Calculated properties

Within r²SCAN with HSE06 band edges, titanium-site rhenium in cubic O3SrTi (Pm-3m) (remark: spin-orbit coupling matters here, and is left out; a charge may not be stable; less sure for a partly filled d or f shell; the host's gap is unsure) is found to have a transition level above valence band (+1/0) of 2.39 eV, a transition level below conduction band (+1/0) of 0.94 eV, a transition level above valence band (0/-3) of 3.18 eV and a transition level below conduction band (0/-3) of 0.15 eV.
Within r²SCAN+rVV10, the band of the bend of CH bonded to two C and Hf (mixed with the C-C stretch of CH bonded to two C and Hf; the 2nd highest in wavenumber of 5 such; 4 modes per cell) at the reacting site after the step O-H* + Hf(MeCp)2Me(OMe) → O-Hf(MeCp)2(OMe)* + CH4 on α-cristobalite SiO2(101) slab bearing 4.9 single silanols (≡Si-OH) per square nanometer of surface (A_cell = 1.6 nm²) (remark: not checked against measurements; the product may have lower forms) is found to have an infrared intensity (per cell, field normal to the surface) of 56 km/mol.
Within HSE06 hybrid DFT, the vacancy–hafnium complex (V_Al–Hf_Al) in θ-Al2O3 (C2/m) (charge +1, spin 3/2, on the Al site with 4 O at a mean 1.77 Å and the Al site with 4 O at a mean 1.77 Å, about Cs symmetry, nucleus: Al with 4 O at 1.74 to 1.80 Å, 1.8 Å from the atom with the most spin, mean of 2 alike) (remark: the ground state is unsure) is found to have a quadrupole coupling eQVzz/h of ²⁷Al of -7.02 MHz, a field-gradient asymmetry η of 0.29, a net spin on the atom (in its Voronoi cell) of -0.002 electrons, a net s spin on the atom (in its PAW sphere) of -0.003 electrons, a net p spin on the atom (in its PAW sphere) of -0.005 electrons and a net d spin on the atom (in its PAW sphere) of 0.002 electrons.
Within PW6B95-D3(BJ)//ωB97X-D3(BJ), the product complex of the gas-phase abstraction Pt(CH3)2(cod) + O → Pt(cyclo[CH2CH2CHCHCH2CHCHCH])(CH3)2 + OH (triplet; cod: 1,5-cyclooctadiene) (remark: not checked against measurements) is found to have an enthalpy at 298 K relative to the separated reactants of -135.8 kJ/mol.
Within DD-PBE0 on HSE06 geometries, B on Al's site next to Li on Al's site in wurtzite AlN (P63mc) (charge 0, spin 1, about C1 symmetry, nucleus: Li with 4 N at 1.89 to 2.33 Å, part of the defect, 2.33 Å from the atom with the most spin) is found to have an isotropic ⁷Li hyperfine coupling a of -6.67 MHz, an axial ⁷Li hyperfine coupling b (A∥ = a + 2b) of -1.40 MHz, a quadrupole coupling eQVzz/h of ⁷Li of 0.43 MHz and a net spin on the atom (in its Voronoi cell) of 0.060 electrons.
Within RPBE on r²SCAN geometries, tantalum-site rhodium in CTa (Fm-3m) (remark: not checked against measurements) is found to have a solution energy (against bulk Rh and bulk Ta) of 3.65 eV.
The etch step (*Ge)GeH2(OH) → *GeH + GeH(OH)(g) (GeH(OH) leaving) on (111) surface of germanium with every outermost atom terminated by a single hydrogen atom (1.25 nm² slab model) was studied in transition-state theory on r²SCAN+rVV10 (remark: this method missed its lab check on barriers), where its log10 of the rate constant of crossing the barrier in s⁻¹ (25 °C) equals -12.6, its log10 of the rate constant of crossing the barrier in s⁻¹ (250 °C) equals -1.1 and its log10 of the rate constant of crossing the barrier in s⁻¹ (600 °C) equals 5.1.
the cleavage of the Si–N bond in the silicon nitride model cluster Si(NHSiH3)F2-NHSiH3 by aqueous HF2⁻ in the presence of NH4⁺ (associative mechanism, 3 additional explicit waters, preformed etchant complex at 1 mol/L) was studied in ωB97M-V/C-PCM//B3LYP-D4 (remark: this method missed its lab check), where its Gibbs energy of the reactant complex relative to the separated reactants (25 °C) equals 26.0 kJ/mol, its Gibbs energy of the first transition state relative to the separated reactants (Si-F forms, 25 °C) equals 38.4 kJ/mol, its Gibbs energy of the first intermediate relative to the separated reactants (adduct, 25 °C) equals 4.9 kJ/mol, its Gibbs energy of the second transition state relative to the separated reactants (2 H transfers, 25 °C) equals 26.4 kJ/mol, its Gibbs energy of the second intermediate relative to the separated reactants (adduct, 25 °C) equals 5.5 kJ/mol and its Gibbs energy of the third transition state relative to the separated reactants (Si-F forms, 25 °C) equals 22.9 kJ/mol.
Within HSE06 on r²SCAN+rVV10 geometries, a bilayer of GaSe-type Ga2SSe (S-Ga-Ga-Se from the bottom) on ZrS2 in AbC BccB stacking (sites lettered from the bottom, anions in capitals, strained to a common lattice) (remark: not checked against measurements) is found to have a valence band maximum relative to the vacuum above (at 0.17 of the way from Γ to K) of -6.354 eV, a share of the valence band maximum on layer 1 from the bottom of 9 %, a share of the valence band maximum on layer 2 from the bottom of 91 %, a conduction band minimum relative to the vacuum above (at M) of -4.897 eV, a share of the conduction band minimum on layer 1 from the bottom of 99 % and a share of the conduction band minimum on layer 2 from the bottom of 1 %.
Within a mean-field microkinetic model on rev-vdW-DF2 (worse than guessing on published processes), thermal ALD of NiSi2 on Si-terminated NiSi2(111) from Ni(EtCp)2, then SiH3CH3 (doses: 10 Pa for 2 s then 100 Pa for 10 s, with 5 s purges) (remark: this model missed its lab check; growth from the precursor alone may be false; the model has no sink for the precursor's carbon, so any that stays limits growth; saturation is unsure, as dense layers rebuild the surface; no growth of NiSi2; that may be false, as this functional puts deposition too far uphill) is found to have a net Ni growth per cycle (100 °C) of 0.065 atoms/nm² and a net Si growth per cycle (100 °C) of 0.0051 atoms/nm².
An O atom (bonded to 2 In and 1 Ga; 2.63 Å from the defect) at an O vacancy (charge +2; the missing O was bonded to 2 Ga; nearest metals Ga at 1.6 Å, Ga at 2.7 Å, Zn at 2.8 Å, Ga at 3.1 Å and In at 3.5 Å) in amorphous phase of In-Ga-Zn-O with 1:3:2 cation stoichiometry was studied in r2SCAN meta-GGA (remark: such values missed their lab check; a learned potential made the glass; includes a lasting rearrangement of the glass), where its quadrupole coupling C_Q of ¹⁷O equals 5.35 MHz and its field-gradient asymmetry η equals 0.55.
Within ωB97X-D3(BJ), gaseous Ni(Me-amd)Cl (Me-amd: N,N'-dimethylacetamidinate) is found to have a dipole moment of 6.58 D.